Calculated properties

According to r²SCAN, a Cl-for-S substitution (next to 3 Cu and 1 Ge) in Cu2GeS3 (space group Imm2) (1 in 15) has a DOS near EF (about ±0.4 eV) of 0.212 states/eV per atom.

At the MS0 level, a Ba-for-Ca substitution in Sr3Ca2Sb3 (space group P6_3/mcm) (1 in 8) (remark: doubtful: it includes the strain energy of another functional's geometry) shows a ΔE_sub of -0.03 eV.

At the HSE06 level, CaLaAsSe (space group R3m) shows a conduction-band effective mass of 0.33 m₀.

According to HSE06, NbPdSi (space group P-62m) has a theoretical E_gap of 0.00 eV.

At the MACE-MPA-0 (machine-learned potential) level, the (11-20) surface of PbAl2ZrO6 (space group P-3m1) (5.2 Å film) shows a surface energy per unit area of 0.44 J/m2.

According to PBEsol, BaSrTe2 (space group R3m) (remark: without LO-TO splitting) has a top zone-centre optical mode of 141 cm^-1.

According to HSE06, a neutral Te vacancy (next to 3 Cd and 1 Hg) in ordered Cd0.75Hg0.25Te (space group Pmm2) (32-atom cell) has a theoretical maximum gap around the Fermi energy of 1.488 eV and a theoretical ε(lowest unoccupied) − ε(highest occupied) of 1.488 eV. Experiment gives Cd0.75Hg0.25Te (alloy, F-43m) an optical gap of 1.03 eV (film, electrodeposited, annealed at 300 C, optical absorption).

At the r²SCAN level, the (100) surface of UNi2P2 (space group I4/mmm) (7.4 Å film) (remark: doubtful: the cell isn't fully relaxed) shows a DOS near EF (about ±0.2 eV) of 0.806 states/eV per atom, a spin polarization P close to the Fermi level of 36.09 % and a max. atomic spin moment ms of 2.734 Bohr magnetons.

At the PBEsol level, an Au-for-Ir substitution (next to 10 Ir and 2 Rh) in Ir7Rh (space group Fm-3m) (1 in 28) (remark: doubtful) shows a ΔE_sub of 0.96 eV.

According to r²SCAN, Cs2MnCl6(110) surface (space group Fm-3m) (10.7 Å film) has a surface energy per unit area of 0.13 J/m2.

At the r2SCAN+rVV10 level, Pd4NiIn5(110) surface (space group P4/mmm) (9.1 Å film) shows a work function of 4.59 eV.

According to HSE06, Ru5Pt7 (space group Cm) has a DOS near EF (about ±0.4 eV) of 0.691 states/eV per atom.

At the r²SCAN level, a Mg-for-Zn substitution (next to 12 Zn) in PdZn7 (space group Fm-3m) (1 in 28) shows a ΔE_sub of 0.03 eV.

At the PET-OMat-S (machine-learned potential) level, CsVSSe2 (space group P-1) shows a V/N of 31.3 Å3/atom.

At the r²SCAN level, an Au-for-Nb substitution in A15 Nb3Ge (1 in 24) shows a DOS near EF (about ±0.4 eV) of 0.820 states/eV per atom.

At the PET-OMAD-S (machine-learned potential) level, MgLaPt4Al2 (space group R-3m) shows a Hill shear modulus of 37.93 GPa, a Hill-averaged Young's modulus of 103.3 GPa, an elastic constant C11 of 205.8 GPa, an elastic constant C12 of 121.8 GPa, an elastic constant C13 of 81.73 GPa and an elastic constant C33 of 160.0 GPa.

At the PET-MAD-S 1.6 (machine-learned potential) level, a neutral N vacancy (next to 1 Mo and 5 W) in ordered W0.75Mo0.25N (space group Pmn2_1) (32-atom cell, from the pure elements) shows a formation energy E_f of 0.71 eV.

According to r²SCAN, a neutral B interstitial in Ti5Ru2C3 (space group R-3m) (40-atom cell, from the pure elements) has a formation energy E_f of -0.40 eV.

According to PBEsol, P substituting for S in AgCu2GaS4 (space group I-42m) (1 in 16) has a ΔE_sub of 1.11 eV.

According to HSEsol, a sheet of ZrMo2Se4Te2 (space group Cm) (1 layer) has a theoretical E_gap of 0.37 eV.

At the r²SCAN level, In4GaTe3Se2 (space group R3m) (remark: doubtful) shows a DOS near EF (about ±0.2 eV) of 0.368 states/eV per atom.

According to PBEsol, Cu4Zn2Sn2CSe7 (space group P1) (close pair) (remark: doubtful) has a defect pairing energy (negative when pairing is favourable) of 0.057 eV.

At the HSE06 level, the (100) surface of MgCd2O3 (space group Cmc21) (15.8 Å film) shows a mean NN distance of 2.031 Å, a distance between the top and bottom atomic planes of the slab of 13.77 Å and a shortest nearest-neighbor distance of 1.947 Å.

At the r²SCAN level, a neutral Fe vacancy (next to 6 Fe and 8 Ti) in Ti4Fe5Al (space group P4/mmm) (40-atom cell) shows a DOS near EF (about ±0.4 eV) of 0.555 states/eV per atom.